{"compound": "orthorhombic Ca3LaPt2", "space_group": "Pmc21, #26", "method": "DFT (r2SCAN)", "spectral extent of optical hyperbolicity [eV]": 0.00, "interband ε2 averaged over 800–2500 nm": 37}
{"compound": "Te3Se", "space_group": "C2/m", "method": "r2SCAN+rVV10", "modulus of rigidity [GPa]": 8.6, "E [GPa]": 24.6, "Poisson's ratio σ": 0.42, "mass per unit volume [g/cm3]": 6.48, "bulk modulus (K) [GPa]": 45.0, "elastic anisotropy index Aᵁ": 16}